ZnTe (#181), (11-20)-oriented surface, slab thickness = 9.2 Å / r²SCAN / electron affinity χ: 4.09 eV; vs observed: ZnTe (F-43m): electron affinity 3.5 eV (approximate value)
MnYCsBr6 (#149), (11-20)-oriented surface, slab thickness = 10.5 Å / HSE06 / valence band maximum below the vacuum level: 7.10 eV